formula, symmetry, functional, E_f [eV atom⁻¹]
Ga4P3Sb, Cm, PBE, -0.31